Calculated properties

* Be4MnRu in P63mc, no. 186: DFT-PBE lattice constant a 4.289 angstrom, unit cell dimension c 7.022 angstrom
* TiTaAl4 in Imma, no. 74: DFT-PBE lattice constant a 3.962 angstrom, cell length b 3.967 angstrom, unit cell dimension c 24.55 angstrom
* CaFeP2O7 in P-1, no. 2: DFT-PBEsol lattice constant a 6.434 angstrom, cell length b 6.456 angstrom, unit cell dimension c 6.593 angstrom
* W2MoReS8 in Pmm2, no. 25: PBE+D3(BJ) lattice constant a 3.138 angstrom, cell length b 12.11 angstrom, unit cell dimension c 5.461 angstrom
* Cs2CaZnBr6 in Fm-3m, no. 225: DFT-PBE lattice constant a 11.12 angstrom, crystal density 4.104 g cm⁻³, mean nearest-neighbour distance 2.940 angstrom, minimum distance between any two atoms 2.662 angstrom
* Pb3ZrTi2O9 in P4mm, Li substituting for Pb (site 3 of 3), 1 in 6: DFT-PBE lattice constant a 3.879 angstrom, unit cell dimension c 14.20 angstrom, average bond length at the dopant site (4 nearest neighbors) 2.049 angstrom, relative change in volume per atom -1.089 %
* GeSi3O8 in C2/m: DFT-PBEsol lattice constant a 8.516 angstrom, cell length b 5.493 angstrom, unit cell dimension c 4.270 angstrom, crystal density 4.737 g cm⁻³, mean nearest-neighbour distance 1.786 angstrom, average distance between Ge and its 6 nearest neighbours 1.879 angstrom
* λ-Fe2W, Mn_Fe (site 1 of 2), doped with 12.5% manganese: DFT-PBEsol (remark: doubtful) lattice constant a 4.635 angstrom, unit cell dimension c 7.617 angstrom, average bond length at the dopant site (6 nearest neighbors) 2.347 angstrom, relative change in volume per atom 0.295 %
* W2MoGe2Si4 in Fmm2, no. 42: DFT (r2SCAN) lattice constant a 4.597 angstrom, cell length b 13.78 angstrom, unit cell dimension c 7.934 angstrom
* Co3GeSnS2 in R-3m, Li substituting for Ge, 1 in 4: DFT-PBEsol lattice constant a 5.156 angstrom, unit cell dimension c 12.91 angstrom, average bond length at the dopant site (8 nearest neighbors) 2.741 angstrom, relative change in volume per atom 1.102 %
* InCr3O4Cl4 in Pmm2, no. 25: rVV10 lattice constant a 3.906 angstrom, cell length b 6.692 angstrom, unit cell dimension c 7.815 angstrom, crystal density 3.874 g cm⁻³, mean nearest-neighbour distance 2.150 angstrom, mean interlayer spacing ⟨d⟩ 7.815 angstrom
* HfZrTi2O8 in Cm, no. 8, Pd_Ti (6-fold site), doped with 16.7% palladium: DFT (r2SCAN) lattice constant a 12.70 angstrom, cell length b 3.887 angstrom, unit cell dimension c 6.778 angstrom, average bond length at the dopant site (6 nearest neighbors) 2.008 angstrom, relative change in volume per atom 0.561 %
* VWN2 in P-6m2, no. 187: DFT-PBEsol lattice constant a 2.789 angstrom, unit cell dimension c 16.52 angstrom
* Ag2CuSn in Pmm2, no. 25, Au_Cu, doped with 25% gold: DFT (r2SCAN) lattice constant a 4.675 angstrom, cell length b 5.999 angstrom, unit cell dimension c 5.052 angstrom, average bond length at the dopant site (12 nearest neighbors) 2.952 angstrom, relative change in volume per atom 2.248 %
* Zr3S4Se2, nanosheet: DFT-PBEsol lattice constant a 3.670 angstrom, cell length b 19.03 angstrom, distance between the outermost atomic planes 3.280 angstrom
* TaNb3AsP3 in Pmm2, S substituting for P (next to 6 Nb), 8.33% S: DFT-PBE lattice constant a 3.360 angstrom, cell length b 3.381 angstrom, unit cell dimension c 11.53 angstrom, average bond length at the dopant site (6 nearest neighbors) 2.551 angstrom, relative change in volume per atom -0.162 %